r²SCAN on HSE06 geometries predicts that a Hf–Mg defect pair (Hf<sub>Zr</sub>–Mg<sub>Zr</sub>) in m-zirconia (charge -1, spin 1/2, about C1 symmetry, nucleus: Hf with 7 O at 2.05 to 2.23 Å, part of the defect, 2.23 Å from the atom with the most spin) (remark: this charge is never the stable one; the isotropic part lacks core polarization) has an isotropic component of the ¹⁷⁷Hf hyperfine tensor of -16.8 MHz and a ¹⁷⁷Hf anisotropic hyperfine parameter b (A∥ = a + 2b) of -0.69 MHz.
DD-PBE0 on HSE06 geometries gives Hf on Si's site next to Hf on Si's site in α-quartz SiO2 in P3221 (charge +1, spin 1/2, about C1 symmetry, nucleus: Hf with 6 O at 1.90 to 2.84 Å, part of the defect, 2.14 Å from the atom with the most spin) (remark: the isotropic part lacks core polarization) an isotropic component of the ¹⁷⁷Hf hyperfine tensor of -30.6 MHz and a ¹⁷⁷Hf anisotropic hyperfine parameter b (A∥ = a + 2b) of -0.44 MHz.
PBEsol on HSE06 geometries gives Sr replacing Hf (Sr<sub>Hf</sub>) in m-hafnium oxide (charge -1, spin 1/2, about C1 symmetry, nucleus: Hf with 7 O at 1.97 to 2.30 Å, 2.09 Å from the atom with the most spin) (remark: this charge is never the stable one; the isotropic part lacks core polarization) an isotropic component of the ¹⁷⁷Hf hyperfine tensor of -15.4 MHz and a ¹⁷⁷Hf anisotropic hyperfine parameter b (A∥ = a + 2b) of -0.99 MHz.
DD-PBE0 on HSE06 geometries predicts that Ti on Hf's site next to a vacancy of O in HfSiO4 in I41/amd (charge -2, spin 1, about Cs symmetry, nucleus: Hf with 7 O at 2.07 to 2.27 Å, 3.28 Å from the atom with the most spin) (remark: hardly checked against measurements for such a metal; the isotropic part lacks core polarization) has an isotropic component of the ¹⁷⁷Hf hyperfine tensor of 6.94 MHz and a ¹⁷⁷Hf anisotropic hyperfine parameter b (A∥ = a + 2b) of 1.41 MHz.
DD-PBE0 on HSE06 geometries predicts that a N–Y defect pair (N<sub>O</sub>–Y<sub>Zr</sub>) in HfZrO<sub>4</sub> (HZO) in Pc (polar orthorhombic phase, Hf and Zr in alternate (001) planes, charge +1, spin 1/2, on the O site with 2 Hf and 1 Zr at a mean 2.11 Å, about C1 symmetry, nucleus: Hf with 6 O at 2.07 to 2.29 Å and 1 N at 2.23 Å, 2.23 Å from the atom with the most spin) (remark: the isotropic part lacks core polarization) has an isotropic component of the ¹⁷⁷Hf hyperfine tensor of 7.49 MHz and a ¹⁷⁷Hf anisotropic hyperfine parameter b (A∥ = a + 2b) of 4.08 MHz.